DFT results

GaScO₃ (R32) by MACE-MPA-0 (machine-learned potential) → G_VRH 75.34 GPa, E_VRH 198.1 GPa, max. Γ phonon freq. (computed cell) 655.6 1/cm, E − E(R3c ordering) 11.93 meV atom⁻¹, Hill-averaged Poisson ratio 0.315, polycrystalline longitudinal sound velocity 7.529 km/s
cadmium osmate (Fd-3m) by PBE (remark: doubtful: it includes the strain energy of another functional's geometry) → heat of formation -1.0 eV/atom
ordered LiCl₀.₈Br₀.₂ (Immm), under an applied pressure of 10 GPa by PBE0@PBE → calculated band gap 8.0 eV
Al₆N₅As (P3m1) by PET-OMat-S (machine-learned potential) → wavenumber of the lowest-lying optical phonon at the Brillouin zone centre (negative if imaginary) 23.86 1/cm
SnCs₂ClI₅ (I4mm), under an applied pressure of 1 GPa by PBE → cell volume per atom 42 Å³ per atom
t-zirconia by PET-OMat-S (machine-learned potential) → C44 18.50 GPa, Hill-averaged Poisson ratio 0.345, polycrystalline longitudinal sound velocity 6.464 km/s, polycrystalline shear wave velocity 3.144 km/s, Debye temperature (elastic) 465.1 K [experimental value: Poisson's ratio 0.31 (tetragonal, TZP ceramic); ZrO2 (phase not stated): longitudinal speed of sound 7020 m/s (ceramic, sample density 5.70 g/cm3), transverse speed of sound 3660 m/s (ceramic, sample density 5.70 g/cm3)]
beta-copper(I) bromide (P6₃mc) by HSE06 → calculated smallest direct gap 2.196 eV [experimental value: CuBr (zincblende, F-43m): band gap 2.98 eV]
SnAlZn₃Pt₃ (Amm2) by PET-OMAD-S (machine-learned potential) → wavenumber of the lowest-lying optical phonon at the Brillouin zone centre (negative if imaginary) 48.41 1/cm
BiSbSe2Te (R3m), +1.5% biaxial strain in the (0001) plane by LDA → E_strained − E_unstrained 3.286 meV atom⁻¹, mean in-plane stress (negative in compression) 1.227 GPa
Al₂Ga₂GeO₈ (Cm) by SevenNet-l3i5 (machine-learned potential) → heat of formation -2.2 eV/atom
ordered Ge₀.₇₅Si₀.₂₅ (P3m1), (0001) in-plane biaxial strain of -3% by PBE (remark: doubtful: the gap is so narrow that the bands may be crossed or inverted) → calculated smallest direct gap 0.459 eV
w-boron nitride (P6₃mc), (10-10) in-plane biaxial strain of +0.5% by PBEsol → wavenumber of the lowest-lying optical phonon at the Brillouin zone centre (negative if imaginary) 467.3 1/cm, ⟨ε_∞⟩ 4.645, long-wavelength index of refraction (isotropic average) 2.155 [experimental value: unstrained BN (cubic, F-43m): refractive index 2.12; unstrained BN (phase not stated): electronic permittivity 4.5 (optical dielectric constant)]
FeMn₂Te₃ (R-3c) by PBE → average DOS within approximately ±0.4 eV of the Fermi level 1.014 states/eV per atom, spin polarization ratio near the Fermi energy -39.32 %, highest spin magnetic moment among all atomic sites 3.319 μB
ReWO₆ (P4/mmm), (001) in-plane biaxial strain of +1.5% by PBEsol → average DOS within approximately ±0.2 eV of the Fermi level 0.174 states/eV per atom
ordered Hf₀.₅Ti₀.₅S₂ (R-3m) by PBEsol → cell volume per atom 17 Å³ per atom
manganese(II) bromide (C2/m), (001) in-plane biaxial strain of +0.8% by r²SCAN+rVV10 → highest spin magnetic moment among all atomic sites 4.501 μB, E_strained − E_unstrained 0.765 meV atom⁻¹, mean in-plane stress (negative in compression) 0.569 GPa [experimental value: unstrained MnBr2 (trigonal, P-3m1): ordered moment 5 μB (for Mn, 1.35 K)]